Computed values

compound  space group  theory  ω_LO,max [cm⁻¹]
hexagonal Na2 O2  P-62m  r2SCAN  437